Crystal & Case & Method & Remark & Isotropic ⁶⁹Ga hyperfine coupling a [MHz] & Axial ⁶⁹Ga hyperfine coupling b (A∥ = a + 2b) [MHz] \\
\hline
wurtzite gallium mononitride & sulfur on the nitrogen site neighboring a vacant gallium site, charge 0, spin 1, about C1 symmetry, nucleus: Ga with 4 N at 1.92 to 1.95 Å, 1.94 Å from the atom with the most spin & r2SCAN on HSE06 geometries & the isotropic part lacks core polarization; in a test radical the isotropic part was over 25% off the all-electron value & -50.2 & 1.58 \\